Computed values

According to DFT-r2SCAN, Zn₅TeSe₄ [I4̄m2] has a magnetic moment per atom of 0.00 μB/atom.